Simulation summary

crystal & space group & case & theory & remark & M_tot per cell [μB] & maximum local spin moment [μB] \\
\hline
CaC4O4 & I41/amd & neutral C vacancy (3-fold site), 36-atom cell & r²SCAN+D3(BJ) & - & 2 & 0.705 \\
monoclinic HfTi₂VO₈ & Cm & S at the O position (S_{O}) (site 2 of 8), substituted fraction x = 1/32 & r²SCAN+D3(BJ)-ATM & - & 4 & 0.807 \\
wolframite-type ScNbO₄ & P2/c & Fe at the Nb position (Fe_{Nb}), substituted fraction x = 1/4 & r²SCAN & - & 3 & 2.299 \\
K2MoO3S & P-1 & P substituting for S, 1 in 4 & GGA-PBEsol & doubtful: it relaxed to a cell whose proportions differ from the given one's by over 8% & 1 & 0.351 \\